Task: estimate the r2SCAN+rVV10 result for the reaction O-[C4H12NSi]* + WCl5 → O-WCl4* + [C4H12NSi]Cl at a full inhibitor layer of bis(dimethylamino)dimethylsilane (bound by SiMe2(NMe2)2 + H* → SiC4H12N* + C2H7N; 1.8 per nm²) on amorphous Al2O3 with 7.2 OH per nm² (1.11 nm² cell) (remark: not checked against measurements; from a constrained structure, not a true saddle; one patch of a glass that a learned potential made; the slab has a lower form; the true top may be higher).
Answer: energy of the transition state with respect to the separated reactants -0.61 eV and transition-state energy relative to the adsorbed state 0.36 eV

Q: What does HSE06-D3(BJ)//r2SCAN+rVV10 give for the reaction [CHO2]* + MoO2Cl2 → Cl* + [CHO2]MoO2Cl at a full inhibitor layer of HCOOH (bound by HCOOH + OH* → CHO2* + H2O; 4.1 per nm²) on amorphous SiO2 with 4.1 OH/nm² (supercell area of 1.45 nm²) (remark: not checked against measurements; an unconfirmed saddle; one patch of a glass that a learned potential made; the slab has a lower form)?
A: The energy of the transition state with respect to the separated reactants is 0.94 eV and the transition-state energy relative to the adsorbed state is 1.94 eV.

Task: estimate the rev-vdW-DF2//r2SCAN+rVV10 result for the reaction Ru(EtCp)(dmpd) → Ru(EtCp)* + dmpd* (Ru(EtCp)(dmpd) = (2,4-dimethylpentadienyl)(ethylcyclopentadienyl)ruthenium) at a full inhibitor layer of butanal (bound by butanal → C4H7O* + ½ H2; 5.6 per nm²) on TiN (100), bare (supercell area of 1.78 nm²) (remark: not checked against measurements; a surface atom is drawn up, over an unknown barrier; from a constrained structure, not a true saddle; the inhibitors move aside, over an unknown barrier).
Answer: energy of the transition state with respect to the separated reactants 7.45 eV, transition-state energy relative to the adsorbed state 7.97 eV and shift of the transition-state energy by the inhibitor, inhibited less uninhibited surface, each at its best site 7.08 eV

Q: What does rev-vdW-DF2 on r2SCAN+rVV10 geometries give for the reaction Si-N + H2O → Si-OH + H-N of one molecule with one Si-N bond in hydrogenated a-SiCN containing 39 atom % H (Si36N22C28H54 supercell) (for a single 1.75 Å bond selected for its low transition-state energy, attacked Si coordinated by 1 H and 3 N, leaving N by 3 Si at 113° and 122° to that bond) (remark: barely checked against measurements; the glass is a bond-switching model; probably about 0.2 eV too low, to judge by coupled cluster on molecules; the highest of 2 saddles)?
A: The energy of the activated complex relative to the free gas and the bare glass is 0.50 eV and the E_act with respect to the molecule's most favorable state next to the bond is 0.84 eV.